PBEsol ΔSCF on r²SCAN+rVV10 geometries run on bare monoclinic HfO2(-111), surface Hf atom (bonded to 6 O, and to O of the adsorbate; 1.3 Å below the adsorbate-free surface's top heavy atom; one of 2 alike) beside intact adsorbed Si(OEt)4, coverage 0.76 per nm² (remark: its lab check passed, but had no case like this; less sure for a transition metal in a compound) finished: core-level Hf 4f7/2 binding-energy shift (relative to the substrate's own line) = 0.19 eV